Q: What does DFT-PBEsol give for cubic K2CdZnF6 (Fm-3m)?
A: The V/N is 15 Å³ per atom.